First-principles data

Sr2RuGaN in P4/mmm by DFT (LDA) -> ΔHf -0.65 eV atom⁻¹
SO3 in P2_1/c, monoclinic, +1.5% shear strain between [001] and [010] by r2SCAN+D3(BJ) (remark: without LO-TO splitting) -> maximum zone-center phonon frequency (no LO-TO splitting) 1527 1/cm